First-principles data

With DFT (PBEsol), we obtain for a neutral Zn vacancy in TiCu3Zn4 [P4/mmm] (32-atom cell) a density of states within about 0.4 eV of the Fermi level of 0.530 states/eV per atom.

With HSEsol, we obtain for a 2D sheet of tetragonal SnNi5Se2 [I4/mmm] (2-layer slab) a work function of 5.11 eV.

Calculations on a cubic PdSrP(001) slab [P213] (9.5 Å slab) with hybrid DFT (HSE06) yield a density of states within about 0.2 eV of the Fermi level of 0.338 states/eV per atom.

Calculations on a Mo dopant on a Mg site in chalcopyrite magnesium germanium arsenide (1 out of 8) with PET-MAD-S 1.6 (machine-learned potential) yield a substitution energy of 3.29 eV.

Calculations on an As dopant on a S site (site 1 of 2) in rhombohedral IrKS2 [R3m] (1 out of 14) with DFT (r2SCAN) yield a substitution energy of 1.58 eV.

Calculations on a Te dopant on a Sb site (site 4 of 4) in monoclinic Ga4HgSb4Se [Cm] (1 out of 12) with DFT (PBEsol) (remark: doubtful) yield a substitution energy of 0.18 eV.

Calculations on triclinic InAuTe4 [P-1] with hybrid DFT (HSE06) (remark: doubtful) yield a density of states within about 0.4 eV of the Fermi level of 0.186 states/eV per atom.

With DFT (r2SCAN), we obtain for a tetragonal Cu2PtMn(100) slab [I4/mmm] (7.4 Å slab) a surface energy of 1.83 J/m².

Calculations on Ag substituting for Sb (site 2 of 2) in GeSb2Te4 [R3m] (1 in 8) with rVV10 yield a substitution energy of 0.60 eV.

Calculations on a tetragonal PdTiZr(110) slab [P4/mmm] (9.0 Å slab) with hybrid DFT (HSE06) yield a density of states within about 0.2 eV of the Fermi level of 0.705 states/eV per atom.

With DFT (r2SCAN), we obtain for an orthorhombic PdBaCl4(010) slab [Pbcn] (6.2 Å slab) a surface energy of 0.24 J/m².

Calculations on a cubic BiNa2Rb(110) slab [Fm-3m] (16.9 Å slab) with hybrid DFT (HSE06) yield an ionization potential of 2.92 eV.

Calculations on Sb substituting for Si (next to 3 Co, 5 Hf and 1 Si) in Hf3CoSi3 [C2/m] (16.7% Sb) with DFT (PBEsol) (remark: doubtful: the average over energy may be far from the value at the Fermi level itself, and can even change the other way) yield a density of states within about 0.4 eV of the Fermi level of 0.485 states/eV per atom.

With DFT (r2SCAN), we obtain for orthorhombic Ni10Co2FeMn3 [Fmmm] a lattice constant a of 7.087 Å, a lattice constant b of 10.01 Å and a lattice constant c of 10.02 Å.

With DFT (r2SCAN), we obtain for the (001) facet of orthorhombic yttrium(III) selenide (Y2Se3) [Fddd] (18.1 Å slab) an ionization potential of 5.41 eV.

With hybrid DFT (HSE06), we obtain for a Ta dopant on a Nb site in monoclinic NbB3 [C2/c] (with 25% tantalum) a density of states within about 0.4 eV of the Fermi level of 0.187 states/eV per atom.

Calculations on a Cu dopant on a Fe site (site 3 of 3) in rhombohedral Fe5Mn3 [R-3m] (with 20% copper) with DFT (LDA) yield a density of states within about 0.4 eV of the Fermi level of 1.562 states/eV per atom, a net spin moment of the cell of 0.000 μB and a largest spin moment on one atom of 0.000 μB.

With HLE16, we obtain for a neutral vacant Sb site in monoclinic B3PAsSb [Cm] (periodic cell with 36 atoms) a calculated gap between filled and empty levels of 0.000 eV.

With DFT (r2SCAN), we obtain for a neutral vacant Ru site in cubic Ga3RuTb [Pm-3m] (periodic cell with 30 atoms) a density of states within about 0.4 eV of the Fermi level of 0.494 states/eV per atom, a spin polarisation near the Fermi level of -22.27 %, a net spin moment of the cell of 36.17 μB and a largest spin moment on one atom of 5.882 μB.

Calculations on tetragonal CaCs2I2Cl2 [I4/mmm] with DFT (PBEsol) yield a calculated band gap of 4.05 eV.

With r2SCAN+D3(BJ)-ATM, we obtain for a hexagonal Sn3Rh2(11-20) slab [P63/mmc] (4.2 Å slab) a surface energy of 1.27 J/m².

Calculations on a tetragonal Al2MnCr(110) slab [P4mm] (4.1 Å slab) with hybrid DFT (HSE06) (remark: doubtful: it includes the strain energy of another functional's geometry) yield a surface energy of 0.50 J/m².

Calculations on a Bi dopant on a Te site (site 3 of 6) in monoclinic Zn2Hg3CdTe6 [Pm] (1 out of 12) with r2SCAN+rVV10 yield a calculated gap between filled and empty levels of 0.000 eV.

With DFT (PBEsol), we obtain for orthorhombic AlFeMn2Nb2 [Cmcm] an energy of mixing from Nb2Mn3Al and Nb2Fe3Al in the P63/mmc structure of -4.650 meV/atom, a Poisson's ratio (Hill average) of 0.297, a longitudinal speed of sound in a polycrystal of 6.708 km/s, a transverse speed of sound in a polycrystal of 3.606 km/s and an elastic Debye temperature of 505.5 K.